Computed values

compound & symmetry & system & method & remark & theoretical band gap [eV] & experiment \\
\hline
Ag2O3 & Fdd2 & (110) surface, 16.2 Å film & r²SCAN+D4 & - & 0.27 & - \\
rock salt strontium sulfide & Fm-3m, no. 225 & (110) surface, 8.4 Å film & DFT-HSE06 & - & 3.12 & bulk SrS (rock salt, Fm-3m): band gap 4.3 eV (indirect) \\
Sc2PdCu2 & I4/mmm, no. 139 & - & DFT-PBEsol & - & 0.00 & - \\
BaSrTe2 & P4/mmm, no. 123 & (110) surface, 17.0 Å film & MS0 & - & 2.22 & - \\
FePt2Pd2Ni3 & P2/m, no. 10 & - & optB86b-vdW & - & 0.00 & - \\
VRh5 & Cmmm, no. 65 & (010) surface, 22.5 Å film & DFT-r2SCAN & - & 0.00 & - \\
RuCoNi2 & P-6m2 & (11-20) surface, 7.6 Å film & WC & - & 0.00 & - \\
Cu4Ag4Al & Cm & - & HSE12 & - & 0.00 & - \\
Rh21NiPt2 & Immm, no. 71 & - & DFT-r2SCAN & - & 0.00 & - \\
Ti2Pd2Ag & P4/mbm, no. 127 & (100) surface, 11.1 Å film & DFT-HSE06 & - & 0.00 & - \\
Ti2Co3Al2 & R3m, no. 160 & - & DFT-HSE06 & - & 0.00 & - \\
La2Ni2Ag & P4/mbm, no. 127 & (101) surface, 6.8 Å film & DFT-PBEsol & - & 0.00 & - \\
CuTiGe & P63mc & - & OFR2 & - & 0.00 & - \\
Hf2Pt3Pd & - & (110)-cut slab, about 7 Å thick, with Au for the outermost Pd & v2-sregTM & - & 0.00 & - \\
Cd2Hg3S2Te3 & R3m, no. 160 & (11-20) surface, 6.6 Å film & DFT-HSE06 & - & 1.71 & - \\
half-Heusler HfPtPb & - & (110) surface, 11.3 Å film & vdW-DF-C09 & - & 0.00 & - \\
Sr2CdSb2 & Cmc2_1, no. 36 & (100) surface, 9.5 Å film & DFT-PBEsol & - & 0.62 & - \\
RbHS (rubidium hydrosulfide) & R3m, no. 160 & (11-20) surface, 10.3 Å film & HSE12s & - & 3.92 & - \\
BaSr3O8 & Fmmm, no. 69 & - & DFT-HSE06 & - & 4.19 & - \\
Tl2ReCl2Br4 & C2/m, no. 12 & (110) surface, 23.0 Å film & HISS & not the ground state & 3.08 & - \\
MgAgP & F-43m, no. 216 & (110) surface, 4.3 Å film & DFT-HSE06 & - & 1.14 & - \\
Cs2Ga2As2O & C2/m & (110) surface, 11.4 Å film & HISS+SOC & - & 2.16 & - \\
CdHg2Zn2S5 & R3m & - & HSEsol+SOC & - & 1.14 & - \\
ScRhGe & P-62m, no. 189 & - & optB86b-vdW & - & 0.00 & - \\